| compound | system | functional | surface preparation energy (distortion to the adsorption geometry) [eV] | deformation energy of the adsorbate [eV] | E_int between the deformed adsorbate and surface [eV] | change in nonlocal dispersion energy on adsorption [eV] | zero-point vibrational energy difference upon adsorption [eV] | harmonic wavenumber of the highest-frequency adsorbate mode [cm-1] |
|---|---|---|---|---|---|---|---|---|
| CH₄ on clean sphalerite-structure ZnS(110) | molecular adsorbate, areal density 0.82 nm⁻² | r2SCAN+rVV10 | 0.01 | 0.01 | -0.24 | -0.12 | 0.02 | 3146 |